Computed values

orthorhombic MoGaO₄ (space group Cmmm, #65) was studied in HSE06, where its ΘD (elastic) equals 687.7 K. hexagonal Cu₂Zn₄AlSi (space group P6̄m2, #187) was studied in HSE06 (remark: doubtful: it includes the strain energy of another functional's geometry), where its formation enthalpy equals 0.08 eV per atom.